Simulation summary

Cl2H2MgO (001) surface in Pnma, orthorhombic, 11.3 Å thick | v2-sregTM | valence band maximum below the vacuum level 5.53 eV
GeTi3 (001) surface in Cmcm, orthorhombic, 9.1 Å thick | r2SCAN meta-GGA | density of states within about 0.2 eV of the Fermi energy 1.288 states/eV per atom
Co4FeNi8 (100) surface in C2/m, monoclinic, 11.6 Å thick | GGA-PBEsol | density of states within about 0.2 eV of the Fermi energy 1.190 states/eV per atom | degree of spin polarisation around EF -75.81 % | max. atomic spin moment ms 2.658 μB
Al3As2InP2 in R3m, rhombohedral | HSE12+SOC | computed direct band gap 2.701 eV